Simulation summary

* AgZnGaS3 in C222, temperature: 300, carriers: holes, doping: 19: DFT-r2SCAN p-type power factor anisotropy at room temperature (AMSET, best-axis peak over worst-axis value at the same doping) 1.3, maximum p-type thermoelectric figure of merit at room temperature (assumed κ_L) 0.16, hole deformation potential 2.0 eV, electronic dielectric constant supplied to AMSET 6.1, AMSET input static dielectric constant ε_0 9.1, effective polar-mode energy E_po 39 meV
* ScCuBa2O4 in P4/mmm, no. 123, temperature: 300, carriers: holes, doping: 19: r²SCAN+U p-type power factor anisotropy at room temperature (AMSET, best-axis peak over worst-axis value at the same doping) 4.1, maximum p-type thermoelectric figure of merit at room temperature (assumed κ_L) 0.10, hole deformation potential 1.8 eV, electronic dielectric constant supplied to AMSET 4.3, AMSET input static dielectric constant ε_0 18.2
* rocksalt BaO in Fm-3m, no. 225, temperature: 300, carriers: holes, doping: 19: DFT-r2SCAN p-type power factor anisotropy at room temperature (AMSET, best-axis peak over worst-axis value at the same doping) 1.0, maximum p-type thermoelectric figure of merit at room temperature (assumed κ_L) 0.55, hole deformation potential 2.9 eV, electronic dielectric constant supplied to AMSET 3.9, AMSET input static dielectric constant ε_0 59.6, effective polar-mode energy E_po 50 meV
* AlScCO in R-3m, no. 166, temperature: 300, carriers: holes, doping: 19: DFT-r2SCAN p-type power factor anisotropy at room temperature (AMSET, best-axis peak over worst-axis value at the same doping) 378.8, maximum p-type thermoelectric figure of merit at room temperature (assumed κ_L) 0.52, hole deformation potential 4.8 eV, electronic dielectric constant supplied to AMSET 7.8, AMSET input static dielectric constant ε_0 21.8
* BeHgS2 in I-42d, no. 122, temperature: 300, carriers: holes, doping: 19: DFT-r2SCAN p-type power factor anisotropy at room temperature (AMSET, best-axis peak over worst-axis value at the same doping) 1.2, maximum p-type thermoelectric figure of merit at room temperature (assumed κ_L) 0.28, hole deformation potential 1.2 eV, electronic dielectric constant supplied to AMSET 6.7, AMSET input static dielectric constant ε_0 14.9
* Sn2O3 in R-3, no. 148, temperature: 300, carriers: holes, doping: 19: DFT-r2SCAN p-type power factor anisotropy at room temperature (AMSET, best-axis peak over worst-axis value at the same doping) 1.5, maximum p-type thermoelectric figure of merit at room temperature (assumed κ_L) 0.12, hole deformation potential 2.3 eV, electronic dielectric constant supplied to AMSET 4.4
* AlCd2AgSe4 in Pmn21, no. 31, temperature: 300, carriers: holes, doping: 19: DFT-r2SCAN p-type power factor anisotropy at room temperature (AMSET, best-axis peak over worst-axis value at the same doping) 1.4, maximum p-type thermoelectric figure of merit at room temperature (assumed κ_L) 0.20, hole deformation potential 1.6 eV, electronic dielectric constant supplied to AMSET 6.2, AMSET input static dielectric constant ε_0 9.2